Simulation summary

[r2SCAN meta-GGA] H interstitial in amorphous In-Al-Zn-O (In:Al:Zn = 3:1:2), E_F at the CBM, referenced to ½H2 (remark: a learned potential made the glass; the activation energy is too high, to judge by measurements on In-Ga-Zn oxides): standard deviation over samples of the lowest formation energy plus long-range migration barrier (charge +1) = 0.03 eV